First-principles data

[DFT (r2SCAN)] Ag11CuSn3Sb in No. 25, neutral antimony antisite on the tin site (next to 11 Ag and 1 Cu), 32-atom cell: average outward displacement of the defect's nearest neighbors = 0.022 Å, maximum host-atom displacement = 0.043 Å
[rev-vdW-DF2] Se2Te in C2 (remark: doubtful): calculated band gap E_g = 0.25 eV
[DFT (r2SCAN)] (010) Pt3S4Te2 surface in No. 12, 11.3 Å film (remark: doubtful: it includes the strain energy of another functional's geometry): surface energy σ = 0.82 J m-2
[r2SCAN+rVV10] Zr3Ni8Al in Cm: DOS within ~0.4 eV of E_F = 0.719 states/eV per atom
[rVV10] Zr2TaSe6 in No. 148: atomic volume = 24.8 Å^3/atom
[DFT (PBEsol)] La2AgF8 in No. 12: DOS within ~0.4 eV of E_F = 0.245 states/eV per atom
[SevenNet-0 (machine-learned potential)] Mn2IrRh2PtAlGa in I212121: formation enthalpy = -0.59 eV per atom
[r2SCAN+D3(BJ)] ZrSeTe in No. 11: lattice constant a = 6.590 Å, cell parameter along the b axis = 3.891 Å, c-axis lattice parameter = 6.734 Å, lattice parameter β (conventional cell) = 91.76 °
[DFT (PBEsol)] (100) TaRhCoZn surface in No. 119, 4.0 Å film: surface energy σ = 2.43 J m-2
[DFT (r2SCAN)] (001) Ba2CuO4 surface in No. 139, 6.4 Å film: mean nearest-neighbour distance = 2.156 Å, film thickness measured between the outermost atomic centers = 3.776 Å, min. internuclear distance = 1.888 Å
[DFT (r2SCAN)] Ga5As3Se3 in Pmm2: lattice constant a = 3.954 Å, cell parameter along the b axis = 11.84 Å, c-axis lattice parameter = 5.652 Å
[TM] orthorhombic ruthenium diboride, ruthenium-site molybdenum, 1 in 8 (remark: doubtful: the average over energy may be far from the value at the Fermi level itself, and can even change the other way): DOS within ~0.4 eV of E_F = 0.204 states/eV per atom
[hybrid DFT (HSE06)] (010) CdZn3S3Se surface in No. 8, 3.9 Å film: ionisation energy = 6.87 eV
[DFT (r2SCAN)] MgHf4TiNi6 in Imm2: mean bond length at the Hf site for 8-fold coordination = 2.705 Å
[DFT (PBEsol)] (110) Mn2FePdNi2 surface in No. 99, 3.9 Å film (remark: doubtful): spin polarization near the Fermi level = -47.20 %
[DFT (r2SCAN)] Mg2IrCuO6 in No. 146, copper-site nickel, 1 in 4 (remark: doubtful: the cells may be in different spin or electronic states, so their differences needn't come from the stated change): DOS within ~0.4 eV of E_F = 0.348 states/eV per atom
[DFT (PBEsol)] Sc17GaB36 in No. 166: DOS within ~0.4 eV of E_F = 0.279 states/eV per atom
[hybrid DFT (HSE06)] Li2HfF6 in P-31m, neutral H interstitial, 27-atom cell (remark: doubtful: the cell's symmetry or starting geometry may have kept it from a lower structure): calculated largest energy gap near the Fermi level = 7.203 eV, calculated highest occupied to lowest unoccupied eigenvalue gap = 1.995 eV, largest atomic spin magnetic moment = 0.116 μB
[DD-r2SCANH] Ba2ZnO3 in No. 15, zinc-site ruthenium, 1 in 4: calculated largest energy gap near the Fermi level = 2.993 eV, calculated highest occupied to lowest unoccupied eigenvalue gap = 2.993 eV
[r2SCAN+D3(BJ)] H2Cu3O2F4 in No. 14, neutral copper vacancy defect (site 2 of 2), 44-atom cell, from the pure elements (remark: not the ground state; doubtful: it includes the strain energy of another functional's geometry): defect formation energy = 3.38 eV
[hybrid DFT (HSE06)] RuB (ruthenium monoboride) in No. 194 (remark: doubtful: it includes the strain energy of another functional's geometry): formation enthalpy = -0.41 eV per atom
[hybrid DFT (HSE06)] CsK4CuO2Se in No. 123: calculated largest energy gap near the Fermi level = 2.546 eV, calculated highest occupied to lowest unoccupied eigenvalue gap = 2.546 eV
[DFT (r2SCAN)] Ca5Pd4Ag in No. 123: DOS within ~0.2 eV of E_F = 0.316 states/eV per atom
[r2SCAN-L] LaPd4Ga in Cmmm, Pb substituting for Ga, 1 in 6: DOS within ~0.4 eV of E_F = 0.383 states/eV per atom